Computed values

r²SCAN run on rhombohedral HgZn5S4Te2 (space group R3), P-for-S substitution (site 1 of 2), on 1 of 8 sublattice sites finished: ΔE_sub = 1.97 eV
GGA-PBEsol run on trigonal Ba3CaRh2O9 (space group P-3m1) finished: unit-cell parameter a = 5.758 Å, c-axis length = 7.106 Å
r²SCAN run on orthorhombic Ca2Ag(1 1 0) surface (space group Pnma), d_slab = 7.1 Å finished: mean NN distance = 2.948 Å, slab thickness d between the centres of the outermost atoms = 6.236 Å, shortest interatomic contact = 2.768 Å
DFT-LDA run on Y3AlC (space group Pm-3m), B substituting for C, 1 in 8 (remark: doubtful: it includes the strain energy of another functional's geometry) finished: ΔE_sub = 1.65 eV
PBEsol+DMFT run on monoclinic MnAu6Ag2 (space group C2/m) finished: maximum long-time d-shell magnetic moment in the paramagnetic phase = 3.930 μB, max. instantaneous d moment = 4.007 μB
HSEsol run on tetragonal Cd4HgSe5(1 0 0) surface (space group I-4m2), d_slab = 6.5 Å finished: ionization energy = 6.09 eV
PET-OMat-S (machine-learned potential) run on orthorhombic Ca2MgCoS4 (space group Pmm2) finished: mixing energy relative to CaMgS2 and CaCoS2 in the Pmmn structure = 65.64 meV atom⁻¹
GGA-PBEsol run on C15 YbCo2, Mn-for-Co substitution, on 1 of 16 sublattice sites (remark: doubtful) finished: electronic DOS in a window of about ±0.4 eV centered on the Fermi energy = 2.713 states/eV per atom, total spin magnetic moment of the cell = 22.98 μB, max. atomic spin moment ms = 2.717 μB
BEEF-vdW run on monoclinic Cd2Zn2Se3Te (space group C2), Bi-for-Te substitution, on 1 of 4 sublattice sites (remark: doubtful) finished: total spin magnetic moment of the cell = 0.333 μB, max. atomic spin moment ms = 0.093 μB
N12 run on orthorhombic ScNiAlO4 (space group Imma), neutral Sc on the Ni site, simulation box of 28 atoms (remark: not the ground state) finished: calculated maximum gap around the Fermi energy = 0.878 eV, calculated energy gap between occupied and unoccupied states = 0.000 eV
GGA-PBEsol run on Ni2AuCuSn4 (space group P-3m1), (10-10) surface, 7.0 Å film finished: work function φ = 4.25 eV
r²SCAN run on orthorhombic Co25Pb2 (space group Immm), near configuration finished: electronic DOS in a window of about ±0.4 eV centered on the Fermi energy = 0.808 states/eV per atom, spin polarization near the Fermi level = -63.25 %, max. atomic spin moment ms = 2.003 μB
MACE-MPA-0 (machine-learned potential) run on FeCoNiAl (space group F-43m), neutral Co-on-Al antisite, 32-atom cell, from the pure elements finished: defect formation energy = 1.55 eV
GGA-PBEsol run on hexagonal HfN (space group P6_3/mmc) finished: electronic DOS in a window of about ±0.2 eV centered on the Fermi energy = 0.257 states/eV per atom
GGA-PBEsol run on tetragonal MoNi6Al (space group P4/mmm), neutral Mo on the Al site, 32-atom supercell, referenced to the pure elements finished: defect formation energy = 2.74 eV
r²SCAN run on rhombohedral CaYPS (space group R3m) finished: cell volume per atom = 23.3 Å^3/atom
PET-OMat-S (machine-learned potential) run on stannite Cu2ZnGeS4 (space group I-42m), W-for-Cu substitution, on 1 of 8 sublattice sites finished: ΔE_sub = 3.14 eV
GFN1-xTB (tight binding) run on Ge8Si5C3 (space group Cm) finished: electronic DOS in a window of about ±0.4 eV centered on the Fermi energy = 0.206 states/eV per atom
HSE run on MgZr5Zn4 (space group P4/mmm), (110) surface, 9.4 Å film (remark: doubtful: it includes the strain energy of another functional's geometry) finished: surface formation energy = 1.72 J m⁻²
GGA-PBEsol run on CaMg2Au3 (space group P4/mmm) finished: electronic DOS in a window of about ±0.4 eV centered on the Fermi energy = 0.372 states/eV per atom
PBEsol+D3(BJ) run on tetragonal Cu2InBS4 (space group I-4), Sb-for-S substitution, on 1 of 20 sublattice sites finished: total spin magnetic moment of the cell = 0.945 μB, max. atomic spin moment ms = 0.146 μB
r2SCAN+D4 run on rhombohedral NaAgTl2F6 (space group R3), Br-for-F substitution (2-fold site), on 1 of 18 sublattice sites (remark: doubtful: it includes the strain energy of another functional's geometry) finished: ΔE_sub = 1.62 eV
r²SCAN run on monoclinic Ga5N2PAs2 (space group Cm), neutral missing Ga atom (next to 1 N), simulation box of 30 atoms finished: max. displacement of host atoms = 0.395 Å
HSE run on ThAu2Si2 (space group I4/mmm), (100) surface, 4.3 Å film finished: work function φ = 4.12 eV